Calculated properties

r²SCAN+rVV10 predicts that MgNi$_{2}$AsO$_{6}$ [R3] has a density of states N(E) averaged over approximately E$_{F}$ ± 0.4 eV of 0.223 states/eV per atom, a spin polarization around the Fermi energy of 99.71 % and a highest spin magnetic moment among all atomic sites of 1.467 μ_B.

mBEEF predicts that the La-Rh-Pt-In compound La$_{3}$RhPt$_{2}$In$_{3}$ [P31m] has a density of states N(E) averaged over approximately E$_{F}$ ± 0.4 eV of 0.689 states/eV per atom.